Pr24Mg7Mo [P4/mmm]; DFT-PBEsol; G 18 GPa; elastic modulus 46 GPa